Calculated properties

HfCl4 adsorbed on a full inhibitor layer of (dimethylamino)dimethyl(3,3,3-trifluoropropyl)silane (bound by SiMe2(C2H4CF3)(NMe2) + H* → SiC5H10F3* + C2H7N; 2.1 per nm²) on amorphous SiO2 with 4.1×10¹⁴ OH/cm² (surface cell area 1.45 nm², p = 10 Pa) was studied in transition-state theory on optB88-vdW//r2SCAN+rVV10 (remark: not checked against measurements; one patch of a glass that a learned potential made; the slab has a lower form; with estimated vibrations), where its log10 of the equilibrium fractional coverage of the molecular (non-dissociated) precursor state at 250 °C, ignoring its reactions equals -6.2.
Within r2SCAN+rVV10, the reaction C2F3O2* + H2O → CF3COOH + OH* at a full inhibitor layer of CF3COOH (bound by CF3COOH + OH* → C2O2F3* + H2O; 4.2 per nm²) on amorphous HfO2 with 6.7 OH per nm² (1.19 nm² cell) (remark: this method missed its lab check on layers' densities and losses; one patch of a glass that a learned potential made) is found to have a ΔE_rxn (separated reactants → adsorbed products) of 0.18 eV and a reaction energy between isolated reactants and isolated products of 1.21 eV.
Within r2SCAN+rVV10, a full inhibitor layer of butanethiol (bound by BuSH → C4H9S* + ½ H2) on bare Cu(100) (1.01 nm² cell, 5.9 molecules per nm²) is found to have a maximum gap diameter in the layer after loss of its most weakly bound molecule of 1.7 Å, a fractional surface coverage by the molecules' van der Waals spheres of 1, a widest opening diameter of 0.0 Å and a mean top-atom height of the adsorbed molecules above the surface of 7.5 Å.
Within ωB97M-V//r2SCAN+rVV10, bis(acetylacetonato)dicarbonylruthenium adsorbed on amorphous Al2O3 with 7.2×10¹⁴ OH/cm² (2.22 nm² supercell) (remark: not checked against measurements; one patch of a glass that a learned potential made; the slab has a lower form) is found to have an energy change on adsorption of the intact molecule (negative if bound) of -1.55 eV.
Within transition-state theory on r2SCAN+rVV10, the reaction Si-H* + MoOCl4 → Si-MoOCl3* + HCl on (110)-oriented silicon terminated with one hydrogen per topmost surface atom (surface cell area 1.25 nm², p = 10 Pa) (remark: this method missed its lab check on sticking probabilities; a lower path may exist; a spin crossing wasn't calculated; an electron probably moves on adsorption; its electronic state is in doubt) is found to have a base-10 logarithm of the per-site net rate in s⁻¹ at 150 °C, assuming no competing reactions of -7.2, a base-10 logarithm of the per-site net rate in s⁻¹ at 250 °C, assuming no competing reactions of -5.4, a base-10 logarithm of the per-site net rate in s⁻¹ at 350 °C, assuming no competing reactions of -4.2 and a base-10 logarithm of the per-site net rate in s⁻¹ at 450 °C, assuming no competing reactions of -3.2.
The reaction O-H* + RuCp2 → O-Ru(C5H5)* + CpH (RuCp2 = bis(cyclopentadienyl)ruthenium) on amorphous Si2N2O with surface coverages of 1.7 nm⁻² for NH2, 3.4 nm⁻² for OH and 3.4 nm⁻² for NH (1.18 nm² supercell) was studied in r2SCAN+rVV10 (remark: this method missed its lab check on barriers; its edge-sharing tetrahedra may be unusually reactive; one patch of a glass that a learned potential made; the slab has a lower form), where its activation barrier from the adsorbed state equals 2.29 eV and its transition-state energy referenced to the reactants at infinite separation equals 1.47 eV.
The reaction [C3H4F3S]* + HfCl4 → Cl* + [C3H4F3S]HfCl3 at a full inhibitor layer of CF3C2H4SH (bound by CF3C2H4SH → C3H4SF3* + ½ H2; 6.1 per nm²), less one molecule per cell, on clean tungsten (110) surface (1.48 nm² supercell) was studied in rev-vdW-DF2//r2SCAN+rVV10 (remark: not checked against measurements; from a constrained structure, not a true saddle; the reference layer relaxed to a lower form; the top may be a constrained point on the way into the layer), where its transition-state energy referenced to the reactants at infinite separation equals 1.67 eV.
Within rev-vdW-DF2//r2SCAN+rVV10, the reaction Hf(NMe2)4 → C8H23HfN4* + H* (by C-H scission; Hf(NMe2)4 = tetrakis(dimethylamido)hafnium) at a full inhibitor layer of aniline (bound by aniline → C6H6N* + H*; 3.6 per nm²), less one molecule per cell, on bare CoSi2(111), ending in a Si-Co-Si trilayer (1.10 nm² cell) (remark: not checked against measurements; an unconfirmed saddle) is found to have a transition-state energy referenced to the reactants at infinite separation of 0.20 eV, an activation barrier from the adsorbed state of 1.01 eV and a transition-state energy difference between the inhibited and uninhibited surfaces (inhibited − uninhibited, each at its best site) of 2.12 eV.
Within r2SCAN+rVV10, the reaction NiCp2 → C10H9Ni* + H* (by C-H scission; NiCp2 = bis(cyclopentadienyl)nickel) at a full inhibitor layer of aniline (bound by aniline → C6H6N* + ½ H2; 1.9 per nm²), less one molecule per cell, on clean ruthenium (0001) surface (1.57 nm² supercell) is found to have a Bader partial charge on the reacting Ru atom in the transition-state structure of 0.10 e, a Bader partial charge on the reacting C atom in the transition-state structure of -0.26 e and a Bader partial charge on the reacting H atom in the transition-state structure of -0.05 e.
Within transition-state theory on rev-vdW-DF2//r2SCAN+rVV10, the reaction [C5H7O2]* + MoCl5 → Cl* + [C5H7O2]MoCl4* at a full inhibitor layer of acetylacetone (enol) (bound by Hacac + OH* → C5H7O2* + H2O; 2.5 per nm²) on disordered RuO2 layer on Ru(0001), with 3.8 OH per nm² (a model of ruthenium's native oxide) (1.57 nm² cell, gas at 10 Pa) (remark: not checked against measurements; from a constrained structure, not a true saddle; its electronic state is in doubt; one patch of a glass that a learned potential made; the product can fall back, so it assumes a further step that takes 1 s; the top may be a constrained point on the way into the layer; with estimated vibrations) is found to have a base-10 logarithm of the per-site net rate in s⁻¹ at 250 °C, assuming no competing reactions of -20.4, a base-10 logarithm of the per-site net rate in s⁻¹ at 400 °C, assuming no competing reactions of -18.9 and a base-10 logarithm of the per-site net rate in s⁻¹ at 550 °C, assuming no competing reactions of -18.1.
Within transition-state theory on rev-vdW-DF2//r2SCAN+rVV10, H2 adsorbed on β-Si3N4(0001) with 6.0 OH and 6.0 NH per nm², carrying the product of O-H* + Ru(cymene)(chd) → O-Ru(cymene)(chd·H)* (surface cell area 1.50 nm², p = 10 Pa) (remark: not checked against measurements; the slab has a lower form) is found to have a log10 of the equilibrium fractional coverage of the molecular (non-dissociated) precursor state at 250 °C, ignoring its reactions of -8.0.
Within r2SCAN+rVV10, the reaction MoO2Cl2 → MoO2Cl* + Cl* at a full inhibitor layer of bis(dimethylamino)dimethylsilane (bound by SiMe2(NMe2)2 → SiC4H12N* + C2H6N*; 1.3 per nm²), less one molecule per cell, on bare cubic TaN(100), distorted (1.54 nm² cell) (remark: the ideal slab's distortion is peculiar to this cell) is found to have a Bader partial charge on the reacting Ta atom in the transition-state structure of 2.00 e, a Bader partial charge on the reacting N atom in the transition-state structure of -1.63 e, a Bader partial charge on the reacting Mo atom in the transition-state structure of 1.52 e and a Bader partial charge on the reacting Cl atom in the transition-state structure of -0.71 e.
Tricarbonyl(trimethylenemethane)ruthenium adsorbed on a full inhibitor layer of aniline (bound by aniline → aniline*; 1.3 per nm²) on bare Ir(111) (1.59 nm² cell, gas at 10 Pa) was studied in transition-state theory on optB88-vdW//r2SCAN+rVV10 (remark: not checked against measurements; with estimated vibrations), where its log10 of the equilibrium fractional coverage of the molecular (non-dissociated) precursor state at 250 °C, ignoring its reactions equals -6.8.
Within RPBE//r2SCAN+rVV10, the reaction C5H4N* + H2O → pyridine + OH* at a full inhibitor layer of pyridine (bound by pyridine → C5H4N* + H*; 3.8 per nm²) on clean (001) surface of C54-type TiSi2 (1.57 nm² supercell) (remark: r2SCAN+rVV10 missed its lab check on layers' densities and losses; other bonds change too; the slab has a lower form) is found to have a ΔE_rxn (separated reactants → adsorbed products) of -1.60 eV, a reaction energy between isolated reactants and isolated products of -1.39 eV and a product desorption energy of 0.21 eV.
Within transition-state theory on optB88-vdW//r2SCAN+rVV10, the reaction CH3O3S* → CH3O2S* + O* at a full inhibitor layer of methanesulfonic acid (bound by MeSO3H → CH3SO3* + ½ H2; 5.6 per nm²) on clean TiN(100) surface (1.78 nm² supercell) (remark: r2SCAN+rVV10 missed its lab check on layers' densities and losses; with estimated vibrations) is found to have an Arrhenius activation energy in the forward direction at 250 °C of 1.65 eV, a log10 k_fwd (k_fwd in s⁻¹) at 250 °C of -2.1 and a log10 of the one-way (forward) rate per site in s⁻¹ at 250 °C, with no reverse reaction of -2.1.
Tetrakis(dimethylamido)hafnium adsorbed on a full inhibitor layer of aniline (bound by aniline → C6H6N* + H*; 2.7 per nm²) on bare NiSi(010), in the setting Pnma, whose b is the shortest axis (1.13 nm² cell) was studied in r2SCAN+rVV10 (remark: the slab has a lower form), where its d_min(H_molecule–Ni_surface) equals 2.90 Å, its height of the precursor Hf atom above the topmost heavy atom of the undisturbed layer equals 1.5 Å and its Q_Bader(adsorbate) equals -0.04 e.
The reaction [C4H9O3P]H* + HfCl4 → [C4H9O3P]HfCl3* + HCl at a full inhibitor layer of butylphosphonic acid (bound by BuPO3H2 → PC4H10O3* + H*; 2.8 per nm²) on wz-CoO(0001) with 5.7 bridging OH nm⁻², as a model of the native oxide on cobalt (surface cell area 1.40 nm², p = 10 Pa) was studied in transition-state theory on HSE06-D3(BJ)//r2SCAN+rVV10 (remark: not checked against measurements; a chelated product may be lower; from a constrained structure, not a true saddle; the rate leaves out the wait in a deeper state, so may be far too fast; the top is only an upper limit; the top may be a constrained point on the way into the layer; with estimated vibrations), where its base-10 logarithm of the reverse rate coefficient in s⁻¹ at 250 °C equals 3.5.
The reaction [C6H6N]* + HfCl4 → Cl* + [C6H6N]HfCl3 at a full inhibitor layer of aniline (bound by aniline + OH* → C6H6N* + H2O; 3.3 per nm²) on hydroxylated hexagonal La2O3(0001), with 10.0 OH per nm² (1.20 nm² cell, gas at 10 Pa) was studied in transition-state theory on rev-vdW-DF2//r2SCAN+rVV10 (remark: not checked against measurements; from a constrained structure, not a true saddle; in the adsorbed product the ligand only bridges to the surface; other bonds change too; the constraint may raise the top; the products lie above the transition state; the slab has a lower form; the surface has many forms, and lower ones may exist; with estimated vibrations), where its base-10 logarithm of the per-site net rate in s⁻¹ at 150 °C, assuming no competing reactions equals -1.5, its base-10 logarithm of the per-site net rate in s⁻¹ at 250 °C, assuming no competing reactions equals -1.7 and its base-10 logarithm of the per-site net rate in s⁻¹ at 350 °C, assuming no competing reactions equals -1.7.
The reaction HfCl4 → HfCl3* + Cl* at a full inhibitor layer of butanethiol (bound by BuSH + OH* → C4H9S* + H2O; 5.5 per nm²), less one molecule per cell, on hydroxylated wurtzite ZnO(0001) (5.6 bridging OH/nm²) (1.44 nm² supercell) was studied in r2SCAN+rVV10 (remark: not checked against measurements; the polar slab has an unscreened field; the top may be a constrained point on the way into the layer; the top of the way in, as none of the reaction's own was located), where its transition-state energy referenced to the reactants at infinite separation equals 0.25 eV.
The reaction [C2H3O2]* + HfCl4 → Cl* + [C2H3O2]HfCl3* at a full inhibitor layer of acetic acid (bound by AcOH + OH* → C2H3O2* + H2O; 4.5 per nm²), less one molecule per cell, on hydroxylated monoclinic ZrO2(-111) with 4.5 bridging OH nm⁻² (1.33 nm² supercell) was studied in rev-vdW-DF2//r2SCAN+rVV10 (remark: not checked against measurements; in the adsorbed product the ligand only bridges to the surface), where its ΔE_rxn (separated reactants → adsorbed products) equals -2.10 eV.
The reaction MoCl5 → MoCl4* + Cl* at a full inhibitor layer of benzoic acid (bound by PhCOOH → C7H5O2* + ½ H2; 2.0 per nm²) on clean molybdenum (110) surface (surface cell area 1.54 nm², p = 10 Pa) was studied in transition-state theory on optB88-vdW//r2SCAN+rVV10 (remark: not checked against measurements; the product can fall back, so it assumes a further step that takes 1 s; with estimated vibrations), where its base-10 logarithm of the per-site net rate in s⁻¹ at 250 °C, assuming no competing reactions equals -4.7, its base-10 logarithm of the per-site net rate in s⁻¹ at 400 °C, assuming no competing reactions equals -3.7 and its base-10 logarithm of the per-site net rate in s⁻¹ at 550 °C, assuming no competing reactions equals -4.7.
(cyclopentadienyl)tris(dimethylamido)hafnium adsorbed on amorphous InGaZnO4 with 6.9×10¹⁴ OH/cm² (1.16 nm² supercell) was studied in transition-state theory on optB88-vdW//r2SCAN+rVV10 (remark: not checked against measurements; one patch of a glass that a learned potential made; the slab has a lower form), where its Arrhenius activation energy of molecular desorption at 250 °C equals 2.46 eV, its log10 of the rate constant for non-dissociative desorption in s⁻¹ at 150 °C equals -6.5, its log10 of the rate constant for non-dissociative desorption in s⁻¹ at 250 °C equals -0.9, its log10 of the rate constant for non-dissociative desorption in s⁻¹ at 350 °C equals 2.9 and its log10 of the rate constant for non-dissociative desorption in s⁻¹ at 450 °C equals 5.7.
Bis(2,4-dimethylpentadienyl)ruthenium adsorbed on bare Pt(111) (1.07 nm² cell) was studied in transition-state theory on r2SCAN+rVV10 (remark: its electronic state is in doubt; the adsorbed molecule has a nearly broken bond), where its Arrhenius activation energy of molecular desorption at 250 °C equals 3.07 eV, its log10(A_des / s⁻¹) for molecular desorption at 250 °C equals 20.1, its log10 of the rate constant for non-dissociative desorption in s⁻¹ at 150 °C equals -16.5, its log10 of the rate constant for non-dissociative desorption in s⁻¹ at 250 °C equals -9.4, its log10 of the rate constant for non-dissociative desorption in s⁻¹ at 350 °C equals -4.7 and its log10 of the rate constant for non-dissociative desorption in s⁻¹ at 450 °C equals -1.3.